Simulation summary

methylated amorphous SiO2 (a model of SiOCH), with 2.8 Si-CH3 and 1.4 OH per nm², carrying the product of C-H* + RuO4 → C-(RuO4·H)*, reaction RuO2(OH)(μ-O)* + H2 → (RuO2(OH)(μ-O)·H2)* (with its H-H bond parted), 1.45 nm² cell, gas at 10 Pa | transition-state theory on optB88-vdW//r2SCAN+rVV10 (remark: not checked against measurements; a higher saddle may lie on the way; a spin crossing wasn't calculated; one patch of a glass that a learned potential made; the path was followed in a higher electronic state; the slab may have a lower form; with estimated vibrations) | log10(k/s⁻¹) from the adsorbed state at 250 °C -2.7
amorphous Si$_3$N$_4$ film surface with NH$_2$ and NH site densities of 4.3 and 4.3 nm⁻², respectively, reaction N-[C4H8O]* + Hf(MeCp)2Me(OMe) → N-Hf(MeCp)2(OMe)* + [C4H8O]Me* (Hf(MeCp)2Me(OMe) = methoxo(methyl)bis(methylcyclopentadienyl)hafnium) at a full inhibitor layer of butanal (bound by butanal → C4H8O*; 0.9 per nm²), 1.16 nm² cell, gas at 10 Pa | transition-state theory on optB88-vdW//r2SCAN+rVV10 (remark: not checked against measurements; a structure isn't fully relaxed; from a constrained structure, not a true saddle; its edge-sharing tetrahedra may be unusually reactive; one patch of a glass that a learned potential made; the slab has a lower form; with estimated vibrations) | log10(k/s⁻¹) from the adsorbed state at 250 °C -32.4
amorphous Al$_2$O$_3$ with 7.2 OH per 100 Å² of surface, reaction O-H* + MoO2Cl2 → O-MoO2Cl* + HCl at a full inhibitor layer of methanethiol (bound by MeSH + OH* → CH3S* + H2O; 4.5 per nm²), 1.11 nm² cell, gas at 10 Pa | transition-state theory on optB88-vdW//r2SCAN+rVV10 (remark: not checked against measurements; one patch of a glass that a learned potential made; the slab has a lower form; with estimated vibrations) | log10(k/s⁻¹) from the adsorbed state at 400 °C 2.5
bare TiN(100), reaction SiMe2(tBu)(NMe2) → C8H20NSi* + H* (by C-H scission, with the H going to the surface's N; SiMe2(tBu)(NMe2) = (tert-butyl)(dimethylamino)dimethylsilane), 1.16 nm² cell, gas at 10 Pa | transition-state theory on optB88-vdW//r2SCAN+rVV10 (remark: r2SCAN+rVV10 missed its lab check on sticking probabilities; with estimated vibrations) | log10(k/s⁻¹) from the adsorbed state at 250 °C 2.6
clean W(110), reaction [C5H7O2]* + Hf(MeCp)2Me(OMe) → Me* + [C5H7O2]Hf(MeCp)2(OMe)* (Hf(MeCp)2Me(OMe) = methoxo(methyl)bis(methylcyclopentadienyl)hafnium) at a full inhibitor layer of acetylacetone (enol) (bound by Hacac → C5H7O2* + ½ H2; 2.7 per nm²), 1.48 nm² cell, gas at 10 Pa | transition-state theory on optB88-vdW//r2SCAN+rVV10 (remark: not checked against measurements; an unconfirmed saddle; with estimated vibrations) | log10(k/s⁻¹) from the adsorbed state at 250 °C -15.9
Cu$_2$O(100) with bridging OH at an areal density of 5.6/nm², standing in for copper's native oxide, reaction O-H* + RuCp2 → O-Ru(C5H5)* + CpH (RuCp2 = bis(cyclopentadienyl)ruthenium), 1.43 nm² cell, gas at 10 Pa | transition-state theory on optB88-vdW//r2SCAN+rVV10 (remark: r2SCAN+rVV10 missed its lab check on sticking probabilities; with estimated vibrations) | log10(k/s⁻¹) from the adsorbed state at 250 °C -5.2
amorphous HfO$_2$ with 6.7 OH per 100 Å² of surface, reaction MoO2Cl2 → MoO2Cl* + Cl* at a full inhibitor layer of acetylacetone (enol) (bound by Hacac + OH* → C5H7O2* + H2O; 3.3 per nm²), 1.19 nm² cell, gas at 10 Pa | transition-state theory on optB88-vdW//r2SCAN+rVV10 (remark: not checked against measurements; from a constrained structure, not a true saddle; one patch of a glass that a learned potential made; the top may be a constrained point on the way into the layer; with estimated vibrations) | log10(k/s⁻¹) from the adsorbed state at 400 °C 4.6
Si(100)-(2×1):H with one H per dimer atom, reaction Mo(NMe2)4 → Mo(NMe2)3* + NMe2* (opening one of the surface's Si-Si bonds; Mo(NMe2)4 = tetrakis(dimethylamido)molybdenum), 1.18 nm² cell, gas at 10 Pa | transition-state theory on HSE06-D3(BJ)//r2SCAN+rVV10 (remark: r2SCAN+rVV10 missed its lab check on sticking probabilities; a higher saddle may lie on the way; a structure isn't fully relaxed; an electron probably moves on adsorption; an unconfirmed saddle; with estimated vibrations) | log10(k/s⁻¹) from the adsorbed state at 250 °C 2.4
amorphous WO$_3$ with an OH density of 4.1 nm⁻², as a model of native W oxide, reaction HfCpCl3 → Hf(C5H5)Cl2* + Cl* (HfCpCl3 = trichloro(cyclopentadienyl)hafnium), 1.46 nm² cell, gas at 10 Pa | transition-state theory on HSE06-D3(BJ)//r2SCAN+rVV10 (remark: r2SCAN+rVV10 missed its lab check on sticking probabilities; one patch of a glass that a learned potential made; with estimated vibrations) | log10(k/s⁻¹) from the adsorbed state at 250 °C -0.5
bare Ru(0001), reaction RuO4 → RuO4* (between the inhibitors) at a full inhibitor layer of ethanethiol (bound by EtSH → C2H5S* + ½ H2; 6.3 per nm²), 1.57 nm² cell, gas at 10 Pa | transition-state theory on rev-vdW-DF2//r2SCAN+rVV10 (remark: not checked against measurements; each molecule is taken to wait as the bound ion; from a constrained structure, not a true saddle; the adsorbed precursor is ionized, so this holds only at about one per cell; the inhibitors move aside, over an unknown barrier; the top may be a constrained point on the way into the layer; with estimated vibrations) | log10(k/s⁻¹) from the adsorbed state at 250 °C 1.6
clean Cu(111), reaction [C4H9S]* + Hf(NMe2)4 → NMe2* + [C4H9S]Hf(NMe2)3* (Hf(NMe2)4 = tetrakis(dimethylamido)hafnium) at a full inhibitor layer of diethyl sulfide (bound by Et2S → C4H9S* + ½ H2; 2.7 per nm²), less one molecule per cell,, 1.48 nm² cell, gas at 10 Pa | transition-state theory on rev-vdW-DF2//r2SCAN+rVV10 (remark: not checked against measurements; with estimated vibrations) | log10(k/s⁻¹) from the adsorbed state at 250 °C -7.3
amorphous Ta$_2$O$_5$ with 4.7 OH per 100 Å² of surface, reaction [C5H7O2]* + Ru(EtCp)2 → EtCp* + [C5H7O2]Ru(EtCp)* (Ru(EtCp)2 = bis(ethylcyclopentadienyl)ruthenium) at a full inhibitor layer of acetylacetone (enol) (bound by Hacac + OH* → C5H7O2* + H2O; 3.1 per nm²), less one molecule per cell,, 1.27 nm² cell, gas at 10 Pa | transition-state theory on rev-vdW-DF2//r2SCAN+rVV10 (remark: not checked against measurements; a lower path may exist; from a constrained structure, not a true saddle; one patch of a glass that a learned potential made; the constraint may raise the top; the slab has a lower form; with estimated vibrations) | log10(k/s⁻¹) from the adsorbed state at 250 °C -29.4
native oxide of molybdenum, modeled as amorphous MoO$_3$ with 4.1 OH per nm², reaction Hf(NMe2)4 → Hf(NMe2)3* + NMe2* (Hf(NMe2)4 = tetrakis(dimethylamido)hafnium) at a full inhibitor layer of ethanol (bound by EtOH + OH* → C2H5O* + H2O; 3.4 per nm²), less one molecule per cell,, 1.46 nm² cell, gas at 10 Pa | transition-state theory on HSE06-D3(BJ)//r2SCAN+rVV10 (remark: not checked against measurements; a structure isn't fully relaxed; from a constrained structure, not a true saddle; one patch of a glass that a learned potential made; with estimated vibrations) | log10(k/s⁻¹) from the adsorbed state at 250 °C 3.5
a-TiO$_2$ (4.1 OH/nm²) bearing O-MoO$_2$Cl* from O-H* + MoO$_2$Cl$_2$ → O-MoO$_2$Cl* + HCl, reaction MoO2Cl* + H2 → MoHOCl(OH)*, 1.46 nm² cell, gas at 10 Pa | transition-state theory on rev-vdW-DF2//r2SCAN+rVV10 (remark: not checked against measurements; one patch of a glass that a learned potential made; the precursor's own reaction is doubtful; with estimated vibrations) | log10(k/s⁻¹) from the adsorbed state at 250 °C -5.6